First-principles data

According to r²SCAN+D3(BJ)-ATM+SOC, monoclinic Ag4 Al1 Au2 Cu2 (Cm, monoclinic) (remark: doubtful: it includes the strain energy of another functional's geometry) has an E_f of -0.04 eV/atom.